We ran r2SCAN with spin–orbit coupling on PtAgRbBr6 (P312) and found that its valence-band spin splitting is 7 meV and its CB spin splitting is 11 meV.